First-principles data

r2SCAN+rVV10 run on α-cristobalite SiO2(101) with 4.9 single silanols per nm², band of the antisymmetric Al-O stretch of OH bonded to Al (mixed with the bend of OH bonded to Si; one mode per cell) at the reacting site before the step Al-O-H* + Hf(NMe2)4 → Al-O-Hf(NMe2)3* + HNMe2 (earlier: AlMe3 monomer binds at O-H and loses Me as CH4, then H2O replaces the grafted group's Me with OH, releasing CH4 (twice)), 1.6 nm² cell (remark: not checked against measurements) finished: infrared band strength per cell for out-of-plane polarisation = 27 km/mol
r2SCAN+rVV10 run on otherwise hydrogen-terminated Si(110) surface, band of the Si-Si stretch of SiH3 bonded to Si (mixed with the motion of the slab's own bonds; one mode per cell) at the reacting site before the step SiH3* → SiH* + H2(g) (at two bonded surface atoms (Si-SiH3 and Si-H)), in-plane cell area of 1.3 nm² (remark: not checked against measurements; less sure, as it couples to atoms that were held) finished: infrared band strength per cell for out-of-plane polarisation = 0.1 km/mol
r2SCAN+rVV10 run on a-InGaZnO₄ (6.9 OH/nm²), band of the Ga-O stretch of OH bonded to Ga (the higher in wavenumber of 2 such; one mode per cell) at the reacting site before the step O-H* + O-AlMe2* → (O)2AlMe* + CH4 (earlier: AlMe3 monomer binds at O-H and loses Me as CH4), in-plane cell area of 1.2 nm² (remark: not checked against measurements; one small patch, and a learned potential made the glass; noisy force constants) finished: infrared band strength per cell for out-of-plane polarisation = 8.6 km/mol
GGA-PBEsol run on β-Si3N4(0001) with 6.0 NH2 and 6.0 NH per nm², band of the bend of NH bonded to two Si (one mode per cell) at the reacting site after the step N-MoF5* + NH3 → N-MoF4(NH2)* + HF (earlier: MoF6 binds at N-H and loses F as HF; one surface proton had also moved), 1.5 nm² cell (remark: not checked against measurements; the product may have lower forms) finished: infrared band strength per cell for out-of-plane polarisation = 2.4 km/mol